DFT results

W (space group No. 229), substitutional Pt on the W site at the 1/2⟨111⟩ 71° mixed dislocation, b = 1/2⟨111⟩, line direction ⟨111⟩, slip plane (110), defect spacing of 8.2 Å along the line by PBEsol -> nearest-neighbor distance of Pt at the dislocation core 2.60 Å, Löwdin charge on Pt at the dislocation core 0.36 e, separation between the most favourable binding site and the centre of the dislocation core 2.0 Å, excess Voronoi volume of its most stable site in the clean dislocation core 13.0 %
interstitial Pt in amorphous Si2N2O, charge -1 e, most stable site in each amorphous cell, cell-averaged by r²SCAN (remark: this method missed its lab check; a learned potential made the glass) -> minimum interatomic distance to Pt 2.23 Å
Si (space group Fd-3m), Pt on Si's site at the 90° Shockley partial, Burgers vector 1/6⟨112⟩, line along ⟨110⟩, glide plane (111), core structure: glide set, with the single-period reconstruction, one defect per 15.4 Å of line by r²SCAN -> nearest-neighbor distance of Pt at the dislocation core, charge state 0 2.31 Å, Löwdin charge on Pt at the dislocation core in charge state 0 0.37 e, distance of the lowest-energy site from the dislocation core centre, charge state 0 0.9 Å, Voronoi excess volume, before segregation, of its most favourable core site at charge 0 0.0 %